Calculated properties

| Formula | Symmetry | Method | Result |
|---|---|---|---|
| SrSbPO$_{6}$ | P312 | optPBE-vdW | elastic stiffness constant C$_{33}$ 133.2 GPa; elastic stiffness constant C$_{44}$ 45.90 GPa; Hill-averaged Poisson ratio 0.284; polycrystalline longitudinal sound velocity 6.337 km/s; speed of sound (shear waves, polycrystal) 3.481 km/s; θ$_{D}$^el 489.8 K |
| Ba$_{2}$MgF$_{6}$ | P-3m1 | HSE | cell volume per atom 14.4 Å³ per atom |